{"formula": "Si3P4", "sg": "Fd-3m", "xc": "HSE06 hybrid DFT", "calculated bandgap [eV]": 0.00}
{"formula": "SiSn", "sg": "P63mc, hexagonal", "xc": "DFT-LDA", "remark": "without LO-TO splitting", "highest phonon wavenumber at q = 0 (without LO–TO splitting) [cm⁻¹]": 360}
{"formula": "Cs3KH4", "sg": "Cmmm, orthorhombic", "xc": "r2SCAN meta-GGA", "static dielectric constant κ": 10.0}
{"formula": "AgCu2Al", "sg": "I4/mmm, tetragonal", "xc": "EAM (force field)", "lowest Γ-point phonon frequency excluding acoustic modes (imaginary reported as negative) [cm⁻¹]": 142.2}
{"formula": "AlB3N4", "sg": "P-4m2, tetragonal", "case": "-1.5% [110] uniaxial strain", "xc": "DD-RSH-CAM", "calculated bandgap [eV]": 5.37}
{"formula": "Sc7Ti", "sg": "P-6m2, hexagonal", "xc": "r2SCAN meta-GGA", "D_calc [g cm⁻³]": 3.163, "mean nearest-neighbour distance [Å]": 3.156, "a-axis length [Å]": 6.573, "unit cell dimension c [Å]": 5.087, "average distance from Ti to its 12 nearest neighbors [Å]": 3.213, "average distance from Sc to its 12 nearest neighbors [Å]": 3.232}
{"formula": "Ti3S", "sg": "R-3c, rhombohedral", "xc": "MACE-MPA-0 (machine-learned potential)", "formation energy per atom [eV per atom]": -0.59}
{"formula": "Ge6SiC", "sg": "P3m1, trigonal", "case": "biaxial ε_∥ = +1.5%, (0001) plane", "xc": "DFT-LDA", "volume [Å^3/atom]": 19.3}
{"formula": "Ba2Rh2Zn", "sg": "R-3m", "case": "-1.6% biaxial strain in the (0001) plane", "xc": "r2SCAN meta-GGA", "density of electronic states g(E) within roughly 0.2 eV on either side of the Fermi level [states/eV per atom]": 0.658, "mean in-plane stress σ_∥ (positive = tensile) [GPa]": -2.302}
{"formula": "PdAu2In", "sg": "P4/mmm", "xc": "DFT (PBEsol)", "volume [Å^3/atom]": 17.0}
{"formula": "RhCu4", "sg": "I4/m, tetragonal", "xc": "OFR2", "formation energy per atom [eV per atom]": 0.04}
{"formula": "LaBN2", "sg": "R-3m, rhombohedral", "case": "under biaxial strain of -2.25% in the (10-10) plane, other dimensions fixed", "xc": "HSE06 hybrid DFT", "calculated bandgap [eV]": 3.71}
{"formula": "WPtNi", "sg": "I4mm", "xc": "optB86b-vdW", "volume [Å^3/atom]": 13.9}
{"formula": "SnSi4C3Ge2", "sg": "Cm, monoclinic", "xc": "PET-OMAD-S (machine-learned potential)", "bulk modulus [GPa]": 128}
{"formula": "CsMgAs", "sg": "P4/nmm", "xc": "N12-SX", "calculated minimum vertical band gap [eV]": 1.881}
{"formula": "Mo3Si2", "sg": "P4/mbm, tetragonal", "xc": "HSE06 hybrid DFT", "calculated bandgap [eV]": 0.00}
{"formula": "MgAgZn4Al6", "sg": "C2/m", "xc": "r2SCAN meta-GGA", "D_calc [g cm⁻³]": 4.785, "mean nearest-neighbour distance [Å]": 2.788, "a-axis length [Å]": 7.993, "lattice constant b [Å]": 8.018, "unit cell dimension c [Å]": 6.350, "conventional unit cell angle β [degrees]": 108.6}
{"formula": "Sb4Te4I3Cl", "sg": "Cm", "xc": "evGW0@r2SCAN", "calculated minimum vertical band gap [eV]": 1.164}
{"formula": "Ca3Ag2Cu", "sg": "Cmmm, orthorhombic", "xc": "DFT (PBEsol)", "lowest Γ-point phonon frequency excluding acoustic modes (imaginary reported as negative) [cm⁻¹]": 31.45, "electron-phonon coupling constant λ": 0.371, "electronic MFP λ_e (T = 300 K) [nm]": 8.352}
{"formula": "Hf3TaAs", "sg": "Pm-3m", "xc": "HSE06 hybrid DFT", "volume [Å^3/atom]": 23.1}
{"formula": "Ba5Bi2OSe", "sg": "P4/mmm, tetragonal", "case": "in the Ba5Bi2OTe lattice", "xc": "HSE06 hybrid DFT", "mean nearest-neighbour distance [Å]": 3.184, "Se-site bond length averaged over the 6 nearest neighbours [Å]": 3.536}
{"formula": "Cd2Ni3Si", "sg": "R-3m, rhombohedral", "xc": "HSE06 hybrid DFT", "remark": "without LO-TO splitting", "highest phonon wavenumber at q = 0 (without LO–TO splitting) [cm⁻¹]": 366}
{"formula": "Ca2Ir3Si", "sg": "R-3m", "xc": "HISS", "calculated bandgap [eV]": 0.00}
{"formula": "BaPbZr2O6", "sg": "Imm2", "xc": "SevenNet-l3i5+D3(BJ) (machine-learned potential)", "formation energy per atom [eV per atom]": -2.90}
{"formula": "Ba4SbTe2I", "sg": "I4/mmm", "xc": "DFT (PBEsol)", "remark": "doubtful", "m_e* [m₀]": 0.31}
{"formula": "ZrNbAs", "sg": "I4/mmm", "case": "+0.8% biaxial strain in the (001) plane", "xc": "DFT (PBEsol)", "density of electronic states g(E) within roughly 0.2 eV on either side of the Fermi level [states/eV per atom]": 0.534, "ΔE vs. the undeformed cell [meV/atom]": 2.066, "mean in-plane stress σ_∥ (positive = tensile) [GPa]": 2.419}
{"formula": "CsHgBiF6", "sg": "P312, trigonal", "xc": "HISS", "remark": "doubtful", "direction-averaged hole mass m_h (harmonic mean) [m₀]": 4.904}
{"formula": "ZrTiCu", "sg": "P4/mmm, tetragonal", "xc": "r2SCAN meta-GGA", "density of electronic states g(E) within roughly 0.2 eV on either side of the Fermi level [states/eV per atom]": 0.557, "isotropically averaged Drude plasma energy [eV]": 2.999, "ω_p (basal plane) [eV]": 3.331, "c-axis Drude plasma frequency [eV]": 2.188, "bulk resistivity × MFP, directional mean [10⁻¹⁶ Ω m²]": 19.35, "ab-plane ρ × λ [10⁻¹⁶ Ω m²]": 15.54}
{"formula": "Sc2Si3Ge", "sg": "R-3m, rhombohedral", "xc": "DFT (PBEsol)", "lowest Γ-point phonon frequency excluding acoustic modes (imaginary reported as negative) [cm⁻¹]": 57.77}
{"formula": "Zr3Bi2", "sg": "R-3m, rhombohedral", "xc": "PET-OMat-S (machine-learned potential)", "volume [Å^3/atom]": 26.3}
{"formula": "Sr2CaInC", "sg": "P4/mmm, tetragonal", "xc": "DFT (PBEsol)", "formation energy per atom [eV per atom]": 0.13}
{"formula": "MgScPt", "sg": "Cmcm, orthorhombic", "xc": "mBEEF", "density of electronic states g(E) within roughly 0.2 eV on either side of the Fermi level [states/eV per atom]": 0.601}